Calculations on YVSn [P4/nmm] with r²SCAN yield a magnitude of the spin contribution to the vanadium magnetic moment in the presence of SOC of 2.19 μB.
With r²SCAN, we obtain for K3Ca2IrO6 [C2/m] a cohesive energy with SOC of 4.50 eV/atom.